First-principles data

compound & case & functional & remark & E_t − E_v (+4/+2), a-InGaZn4O7 [eV] & E_t − E_v (+2/0), a-InGaZn4O7 [eV] & E_t − E_v (0/-2), a-InGaZn4O7 [eV] \\
\hline
C on O's site near the interface of amorphous Al2O3 on amorphous InGaZn4O7 & 0.3 Å into the amorphous Al2O3 from interface 1 & HISS & one site in one model; includes a wider rearrangement of the stack; the same calculation in HSE06 missed its lab check & 2.57 & 3.15 & 3.33 \\